Calculated properties

[HSE] wurtzite CdSe in P63mc, interstitial Li: Li–Se nearest-neighbour bond length for charge +1 = 2.66 angstrom